First-principles data

formula & space group & method & remark & result \\
\hline
Mg2SiGeSb4 & I-4 & DFT (LDA) & doubtful & effective mass of electrons 0.06 m_e \\
HfV3S3Se5 & Pm & PBEsol+DMFT & - & largest long-lived d-shell local moment in the paramagnetic state 0.894 μB; largest instantaneous d-shell moment m_inst 1.965 μB; quasiparticle mass renormalisation 1.758 \\
TiZnAl & P-6m2 & MS2 & - & density of states N(E) averaged over approximately EF ± 0.2 eV 0.426 states/eV per atom; average band velocity magnitude at EF 3.712 10⁵ m/s \\
Zr3MnO & Pm-3m & DFT-r2SCAN & - & lowest Γ-point phonon frequency excluding acoustic modes (imaginary reported as negative) 144.2 1/cm \\